First-principles data

## Hf3Nb2C5 [R-3m]
DFT (LDA) results
formation energy per atom: -0.9 eV/atom

## PbCrO2 [P4/mmm]
DFT-PBE results
formation energy per atom: -1.2 eV/atom

## TiFeH2 [Cmmm]
DFT-PBE results
remark: doubtful
formation energy per atom: -0.2 eV/atom

## CoNi2Cu [P3m1]
DFT-r2SCAN results
remark: doubtful: it includes the strain energy of another functional's geometry
formation energy per atom: 0.1 eV/atom

## Sr3HfTi2O9 [P4/mmm]
SevenNet-0 (machine-learned potential) results
formation energy per atom: -3.2 eV/atom

## Na2PtO6 [R-3]
DFT-PBE results
formation energy per atom: -0.6 eV/atom

## Rb4GaTaF12 [P-3m1]
DFT-PBEsol results
formation energy per atom: -3.0 eV/atom

## Nb2MoO6 [P42/mnm]
LAK results
remark: doubtful: it includes the strain energy of another functional's geometry
formation energy per atom: -2.6 eV/atom

## Pt4Sn3Si3 [P-6m2]
r2SCAN+rVV10 results
remark: doubtful: it includes the strain energy of another functional's geometry
formation energy per atom: -0.4 eV/atom

## CdZnSeTe [R3m]
DFT (LDA) results
formation energy per atom: -0.5 eV/atom

## Pd6InBBi [P-6]
SevenNet-l3i5 (machine-learned potential) results
formation energy per atom: -0.3 eV/atom

## Lu2Mn2O5 [Pbam]
PBE+U results
formation energy per atom: -3.0 eV/atom

## MgZr2P3Cl [P4/mmm]
RPBE results
remark: doubtful: it includes the strain energy of another functional's geometry
formation energy per atom: -1.0 eV/atom

## HfV3O8 [P2/m]
LAK results
remark: doubtful: it includes the strain energy of another functional's geometry
formation energy per atom: -3.0 eV/atom

## ordered K3P0.5As0.5 [P-6m2]
MS2 results
remark: doubtful: it includes the strain energy of another functional's geometry
formation energy per atom: -0.3 eV/atom

## Fe3Co2Pd [P4/mmm]
DFT-PBEsol results
formation energy per atom: 0.0 eV/atom